Simulation summary

AlBr2* → AlBr* + Br* on the Al-terminated D0₂₃ ZrAl3(110) surface by r²SCAN+rVV10//rev-vdW-DF2 (remark: this method puts whole depositions too far uphill) => reaction energy (each species adsorbed separately) 0.01 eV
Rh(cod)* ⟶ Rh(cyclo[CH2CH2CHCHCH2CHCHCH])* + H* over rhodium(100), cod: 1,5-cyclooctadiene by r²SCAN+rVV10//rev-vdW-DF2 (remark: this method puts whole depositions too far uphill) => reaction energy (each species adsorbed separately) -0.15 eV
non-crystalline Al3O3N, reaction Al-O + H2 → Al-H + H-O of one molecule with one Al-O bond, one representative scissile bond of 1.76 Å making angles of 93° and 137° at O, first shells: 2 O and 2 N around the attacked Al, 3 Al around the leaving O by r²SCAN on r²SCAN+rVV10 geometries (remark: the same calculation in r2SCAN+rVV10 missed its lab check on reaction energies; a learned potential made the glass; other bonds change too; the search is unsure in glasses with a metal; the attacked bond doesn't fully break) => reaction energy (from the free gas and the empty glass, negative if favourable) 2.24 eV
dissociation of adsorbed CH2CH into adsorbed CH2C and H on the Al/Ru-terminated RuAl(110) surface by optB88-vdW//rev-vdW-DF2 (remark: not checked against measurements) => reaction energy (each species adsorbed separately) -0.31 eV
Al(N(CH3)2)F2* → Al(N(CH3)2)F* + F* on the Al-terminated NiAl(100) surface by rev-vdW-DF2 (remark: this method puts whole depositions too far uphill) => reaction energy (each species adsorbed separately) 0.06 eV
ZnF2(110), ligand transfer F* + Si(CH3)3(NMe2) → NMe2* + SiF(CH3)3, which hands NMe2 to a top Zn atom (originally bonded to 5 F), 1.65 nm² cell by ωB97M-V//r²SCAN+rVV10 (remark: not checked against measurements) => reaction energy (from the separated reactants to the separated products, in the surface's lowest form found) -0.11 eV
the reaction CH3OH* → CH2OH* + H* on Ru(0001) precovered with 9.8 CO per nm², 1.02 nm² cell by rev-vdW-DF2 (remark: not checked against measurements) => reaction energy (each species adsorbed separately) 0.18 eV
the reaction SiI2* → SiI* + I* on Mo/Si-terminated tetragonal MoSi2(110) by rev-vdW-DF2 (remark: not checked against measurements) => reaction energy (each species adsorbed separately) -0.23 eV
surface step cyclo-CCH2CHCHCHCH2CH2CH* → cyclo-CCHCH2CH2CHCHCHCH* + H* on θ-CuAl2(101) (Al/Cu termination) by r²SCAN+rVV10//rev-vdW-DF2 (remark: not checked against measurements) => reaction energy (each species adsorbed separately) 0.21 eV
bare InAs(111)B-(2×2), reaction Ga(CH3)3(g) → Ga(CH3)2* + CH3* (dissociative adsorption) at two atoms of one trimer (bare As and bare As), A = 1.92 nm² per surface cell by r²SCAN+rVV10 (remark: not checked against measurements; other bonds change too) => reaction energy (from the separated reactants to the product) 0.24 eV
the reaction HfH(cyclo[CCHCHCHCH])* → Hf(cyclo[CCHCHCHCH])* + H* on Hf/N-terminated HfN(100) by optB88-vdW//rev-vdW-DF2 (remark: this method puts whole depositions too far uphill) => reaction energy (each species adsorbed separately) 0.93 eV
loss of H from Ir(acac)* to give Ir(CH3C(O)CHC(CH2)O)* and H* on Ir(100), acac: acetylacetonate by rev-vdW-DF2 (remark: this method puts whole depositions too far uphill) => reaction energy (each species adsorbed separately) -0.50 eV
clean (001) surface of germanium with 2×1 periodicity, reaction In(CH3)3(g) → In(CH3)2* + CH3* (dissociative adsorption; the two halves go to the two atoms of one dimer) at whichever two nearby dimer atoms give the lowest path (bare Ge and bare Ge), A = 2.56 nm² per surface cell by RPBE//r²SCAN+rVV10 (remark: not checked against measurements) => reaction energy (from the separated reactants to the product) -1.18 eV, reaction energy (from the separated reactants to the product, at the best site found) -1.26 eV
amorphous Hf2Si2O5N2, reaction Si-N + H2 → Si-H + H-N of one molecule with one Si-N bond, mean over 3 typical bonds by r²SCAN on r²SCAN+rVV10 geometries (remark: the same calculation in r2SCAN+rVV10 missed its lab check on reaction energies; a learned potential made the glass; the search is unsure in glasses with a metal; many such bonds gave no path; at some sites the attacked bond doesn't fully break) => reaction energy (from the free gas and the empty glass, negative if favourable) 1.47 eV
(0001) face of β-Si3N4 bearing 6.0 NH2 and 6.0 NH per 100 Å², reaction Al-N-H* + TaCl5 → Al-N-TaCl4* + HCl (next cycle's ligand exchange; following N-H* + AlMe3 → N-AlMe2* + CH4 and then N-AlMe2* + NH3 → N-AlMe(NH2)* + CH4 and then N-AlMe(NH2)* + NH3 → N-Al(NH2)2* + CH4; the grafted Al is bonded to one N and two NH2 of the surface), in-plane supercell area of 1.50 nm² by rev-vdW-DF2//r²SCAN+rVV10 (remark: not checked against measurements) => reaction energy (from the separated reactants to the separated products) -1.11 eV, reaction energy (from the separated reactants to the separated products, at the best site found) -1.39 eV, reaction energy (from the separated reactants to the adsorbed products, before desorption) -1.53 eV, desorption energy of the gaseous product 0.41 eV
W(110), with half a layer of O in threefold hollows (2×1), reaction AlMe3 → AlMe2* + Me* (dissociative adsorption), 1.13 nm² cell by rev-vdW-DF2//r²SCAN+rVV10 (remark: not checked against measurements) => reaction energy (from the separated reactants to the product) -2.09 eV, reaction energy (from the separated reactants to the product, at the best site found) -2.13 eV